DFT results

r2SCAN meta-GGA run on NbN (P-6m2), Fe migration by the vacancy mechanism, on Nb's site, paired with a vacancy of Nb finished: QTAIM (Bader) net atomic charge of Fe at the saddle point = 0.81 e, μ(Fe) at the transition state = 2.80 μB, saddle-point relaxation volume = -4.8 Å3, minimum Fe-N distance at the transition state = 2.23 Å, minimum Fe-Nb distance at the transition state = 2.82 Å
r2SCAN meta-GGA run on Fe atom dissolved interstitially in amorphous Al2O3, charge state +3, ground-state site in each structural model, averaged over models (remark: a learned potential made the glass) finished: net atomic charge of Fe from Bader analysis = 1.82 e, net spin moment = 5 μB
r2SCAN meta-GGA run on columbium (Nb) (Im-3m), Nb-site Fe at the energy barrier top for 1/2[1-11] shear on (110) finished: Bader charge on Fe at the site closest to the fault plane = -0.75 e, dNN(Fe), site closest to fault plane = 2.663 Å, Bader charge on Fe in the bulk-like region far from the fault = -0.74 e, nearest-neighbor distance of Fe far from the fault = 2.792 Å, relaxation volume at a bulk-like site far from the fault plane = -6.7 Å3
r2SCAN meta-GGA run on rhodium aluminide (RhAl) (Pm-3m), vacancy-assisted Fe migration, replacing rhodium, with a rhodium-site vacancy as its partner finished: net atomic charge of Fe from Bader analysis, lowest-energy state = -1.40 e, Fe magnetic moment in the lowest-energy configuration = 0.87 μB, relaxation volume in the lowest-energy state = -7.1 Å3, shortest Fe-Al distance in the lowest-energy state = 2.52 Å, shortest Fe-Rh distance in the lowest-energy state = 2.98 Å
r2SCAN meta-GGA run on AlTi2C (P63/mmc), Fe incorporated on the C sublattice (FeC) finished: q_Bader(Fe) = -1.10 e, Fe site moment, m(Fe) = 0 μB, V_rel = 6.7 Å3, nearest Fe–Ti separation = 2.05 Å, nearest Fe–C separation = 2.20 Å
r2SCAN+rVV10 run on one Fe atom on suspended single-layer 1H-WSe2 with one O substituting for Se on the upper side, landing site for approach from below finished: net atomic charge of Fe from Bader analysis = 0.52 e, Hirshfeld-partitioned spin magnetization on Fe = 2.36 μB, net spin moment = 2 μB, closest Fe–Se distance = 2.25 Å, closest Fe–W distance = 2.59 Å